{"compound": "Cs3Rb2PuO6", "space_group": "C2/m", "method": "r2SCAN", "effective density of valence states at 300 K [per cm³]": 2.1e+20, "distance to the next valence band of its spin [eV]": 0.01, "distance to the valence top of the other spin [eV]": 0.05}
{"compound": "orthorhombic P4Sr3", "space_group": "Fdd2, No. 43", "method": "r2SCAN+rVV10", "electron effective mass [electron masses]": 0.81}
{"compound": "triclinic C14H9F3N4O", "space_group": "P-1, No. 2", "method": "r2SCAN+rVV10", "nearest neighbours (C–C) [Å]": 1.36}
{"compound": "trigonal BaIrO6Ru", "space_group": "P312, No. 149", "method": "r2SCAN", "Neel temperature [K]": 336, "mean field temperature [K]": 601, "Curie Weiss temperature [K]": -329, "magnon bandwidth [meV]": 281, "fastest magnon speed [km/s]": 25, "slowest magnon speed [km/s]": 4.4}
{"compound": "trigonal Au3Ca2Mg", "space_group": "P-3m1, No. 164", "method": "r2SCAN", "nearest neighbours (Mg–Au) [Å]": 2.85, "nearest neighbours (Ca–Au) [Å]": 2.97}
{"compound": "orthorhombic Hf2N4YZr", "space_group": "Imma, No. 74", "method": "r2SCAN", "mean Bader basin volume (Y) [Å³]": 12.3, "mean Bader basin volume (Hf) [Å³]": 11.1, "mean Bader basin volume (Zr) [Å³]": 12.4, "mean Bader basin volume (N) [Å³]": 13.0}
{"compound": "ScAgSn2", "space_group": "P4/mmm", "method": "r2SCAN", "colour CIELAB (L*)": 84, "colour CIELAB (a*)": -2, "colour CIELAB (b*)": 6, "colour CIELAB (C*)": 6}
{"compound": "orthorhombic Mg3Sc2Zr2", "space_group": "Cmmm, No. 65", "method": "r2SCAN", "field gradient Vzz (Sc) [×10²¹ V/m²]": -0.20, "field gradient's asymmetry (Sc)": 0.07, "quadrupole coupling size (Sc) [MHz]": 1.08, "highest NQR line (Sc) [MHz]": 0.232, "field gradient Vzz (Zr) [×10²¹ V/m²]": 3.86, "field gradient's asymmetry (Zr)": 0.41}
{"compound": "monoclinic Al3Ga2Y2", "space_group": "C2/m, No. 12", "method": "r2SCAN", "mean Bader basin volume (Y) [Å³]": 16.5, "mean Bader basin volume (Ga) [Å³]": 25.1, "mean Bader basin volume (Al) [Å³]": 18.9}
{"compound": "Sr7Ag2Au2", "space_group": "Imm2", "method": "r2SCAN", "shear modulus [GPa]": 10.1, "Young's modulus [GPa]": 26.7, "Poisson ratio": 0.32, "density [g/cm³]": 5.10, "hydrostatic bulk modulus [GPa]": 24.1, "universal anisotropy index": 0.65}
{"compound": "monoclinic Ca3Mn2O9W", "space_group": "P21/c, No. 14", "method": "r2SCAN+U", "nearest neighbours (Mn–O) [Å]": 1.89, "nearest neighbours (W–O) [Å]": 1.90, "nearest neighbours (Ca–O) [Å]": 2.29}
{"compound": "monoclinic KLi3Pa2S6", "space_group": "C2/m, No. 12", "method": "r2SCAN", "formation energy [eV per atom]": -1.68}